First-principles data

At the r²SCAN+rVV10 level, initially bare hexagonal La2O3(0001), after adsorbing 7.5 HCl per nm² (1.20 nm² cell) (remark: a rebuilt layer, which a real surface needn't reach) shows a highest occupied level of the slab's upper half (relative to vacuum) of -6.78 eV and a lowest unoccupied level of the slab's upper half (relative to vacuum) of -2.18 eV.

At the ωB97M-V/C-PCM//B3LYP-D4 level, the aqueous oxidation of the Si-P bond of SiH2(OH)-PH2 (a cluster model of phosphorus-doped silicon) by peracetic acid with HF (3 further explicit waters, etchant at 1 mol/L, its parts already together, multistep oxidation) (remark: this method missed its lab check; a lower path may exist) shows a Gibbs energy barrier at 25 °C (largest rise from the reactants or any minimum reached first) of 95.8 kJ/mol and a log10 of the Eyring rate per bond in s⁻¹ (25 °C, 1 mol/L of preassociated etchant) of -4.0.

According to harmonic transition-state theory on r²SCAN+rVV10//rev-vdW-DF2, the reaction SiH2I2* → SiHI2* + H* on Si-terminated PtSi(011) (axes b < a < c) precovered with 3.8 CH3 per nm² (simulation cell of 1.58 nm² in the surface plane) (remark: the same calculation in rev-vdW-DF2 missed its lab check on clean surfaces' barriers) has a log10 of the forward rate constant in s⁻¹ (200 °C) of 10.3, a log10 of the forward rate constant in s⁻¹ (300 °C) of 10.6, a log10 of the forward rate constant in s⁻¹ (400 °C) of 10.9 and a log10 of the backward rate constant in s⁻¹ (300 °C, per site at unit coverages) of -3.5.

According to LC-ωPBE-D3(BJ)/SMD//B3LYP-D4, the Si(CH$_3$)(OH)$_2$-NHSiH$_3$ + HF$_2$⁻ + NH$_4$⁺ reaction (aqueous, Si-N cleavage, SiCN cluster model) (microsolvated by 3 additional H2O, c(preassociated etchant) = 1 mol/L, associative path) (remark: this method missed its lab check; in ωB97M-V/SMD it lies below a neighboring minimum, so is no barrier from that side) has a Gibbs energy of the third transition state relative to the separated reactants (Si-N breaks, 25 °C) of 19.7 kJ/mol.

At the DFT-PBEsol level, N-doped monoclinic Hf$_{0.5}$Zr$_{0.5}$O$_2$ (P21/c) with N on 3.12% of anion sites and charge-compensating vacancies on 1.56% of O sites (in-plane cell vectors of the polar phase's (001) plane scaled by 0% biaxial strain, own orientation of lowest energy, one special quasi-random Hf$_{16}$Zr$_{16}$O$_{61}$N$_2$ cell) (remark: not checked against measurements) shows an energy relative to the polar Pca21 film of -57.1 meV per formula unit.

According to HSE06 on r²SCAN+rVV10 geometries, polar orthorhombic (Pca21) Hf0.5Zr0.5O2 with Sc on 12.5% of the cation sites and compensating vacancies on 3.12% of the O sites (clamped to the polar phase's (111) plane at 0% biaxial strain, in its own lowest orientation, one quasi-random Hf14Zr14Sc4O62 cell) (remark: not checked against measurements) has a theoretical band gap (counting any defect levels) of 5.24 eV.

At the ωB97M-V//ωB97X-D3(BJ) level, the insertion channel of the gas-phase SiCl$_2$ + MoI$_4$ reaction leading to Mo(SiCl$_2$I)I$_3$ (remark: this method missed its lab check on transition metals' reaction enthalpies; the bond is only partly broken in the product) shows a reaction enthalpy at 298 K of -112.3 kJ/mol, a Gibbs energy of reaction at 100 °C and 1 bar of -50.8 kJ/mol, a Gibbs energy of reaction at 200 °C and 1 bar of -33.4 kJ/mol, a Gibbs energy of reaction at 300 °C and 1 bar of -16.1 kJ/mol and a Gibbs energy of reaction at 400 °C and 1 bar of 1.1 kJ/mol.

At the transition-state theory with Eckart tunneling on ωB97M-V//ωB97X-D3(BJ) level, the silylation channel of the gas-phase SiH$_2$I$_2$ + SiHCl$_3$ reaction leading to SiHI$_2$SiCl$_3$ + H$_2$ (remark: not checked against measurements) shows a log10 of the rate constant in cm³ molecule⁻¹ s⁻¹ (100 °C, high-pressure limit) of -53.2, a log10 of the rate constant in cm³ molecule⁻¹ s⁻¹ (200 °C, high-pressure limit) of -45.1, a log10 of the rate constant in cm³ molecule⁻¹ s⁻¹ (300 °C, high-pressure limit) of -39.8 and a log10 of the rate constant in cm³ molecule⁻¹ s⁻¹ (400 °C, high-pressure limit) of -36.1.